Simulation summary

Ag16Cd7MgS32Si8 in Cm / r²SCANh / calculated SOC-corrected band gap 2.24 eV / mass per unit volume 4.43 g/cm3 / energy above the convex hull of competing phases 1 meV atom⁻¹
Ca7Ge16O40Sn in Cm / r²SCANh / calculated SOC-corrected band gap 2.32 eV / mass per unit volume 5.27 g/cm3 / energy above the convex hull of competing phases 26 meV atom⁻¹
barium magnesium zinc oxide Ba8MgZn15O24 in Fmm2 / r²SCANh / calculated SOC-corrected band gap 3.03 eV / mass per unit volume 6.53 g/cm3 / energy above the convex hull of competing phases 27 meV atom⁻¹
Ag8Cd4S15Si4Te in Cm / r²SCANh / calculated SOC-corrected band gap 1.62 eV / mass per unit volume 4.64 g/cm3 / energy above the convex hull of competing phases 32 meV atom⁻¹